First-principles data

| formula | system | functional | remark | q for E$_{VBM}$ ≤ E$_{F}$ ≤ E$_{CBM}$ in a-InGaZn$_{4}$O$_{7}$ [e] |
|---|---|---|---|---|
| missing O atom with F added, near the boundary of amorphous Al$_{2}$O$_{3}$ on amorphous InGaZn$_{4}$O$_{7}$ | at a depth of 0.2 Å in amorphous InGaZn$_{4}$O$_{7}$ from interface 2 | HSE06 | one site in one model; shallow levels aren't counted; includes a wider rearrangement of the stack | 1 |
| an O vacancy near the interface of amorphous HfO2 on amorphous InGaZn4O7 | 1.0 Å into the amorphous HfO2 from interface 1 | r2SCAN | one site in one model; shallow levels aren't counted; the defect moves or rebonds away from this site; a lower structure may be missing | 2 |